First-principles data

According to DFT (PBEsol), Ta4C5 (space group I4/m) has a volume of 11.8 Å³/atom.
At the HISS+SOC level, SnZn3S4 (space group P-43m) shows a volume of 22.7 Å³/atom.
At the DFT (r2SCAN) level, Rh3Ni5 (space group Cmmm) (remark: doubtful) shows a volume of 12.0 Å³/atom.
At the DFT (r2SCAN) level, orthorhombic Mg2Ir2LiZn3 (space group C222) shows a volume of 14.3 Å³/atom.
According to DFT (r2SCAN), Sc5Co4Cu (space group P4/mmm) has a volume of 15.3 Å³/atom.
At the HSE12s level, rhombohedral Ta3TiV6W2 (space group R3m) shows a volume of 15.2 Å³/atom.
According to r2SCAN+rVV10, orthorhombic YScAg4 (space group Cmmm) has a volume of 19.6 Å³/atom.
At the DFT (PBEsol) level, trigonal Zr3Ta2AlC2 (space group P3m1) shows a volume of 16.2 Å³/atom.
According to PET-OMAD-S (machine-learned potential), orthorhombic CaLa2Pd (space group Pnma) has a volume of 29.8 Å³/atom.
According to r2SCAN+SOC, hexagonal BaZnGa (space group P63/mmc) has a volume of 28.7 Å³/atom.
At the DFT (r2SCAN) level, tetragonal CaFe2SiP (space group I4mm) shows a volume of 14.6 Å³/atom.
At the hybrid DFT (HSE06) level, monoclinic K3Mg2ZnAs3O12 (space group C2) shows a volume of 17.7 Å³/atom.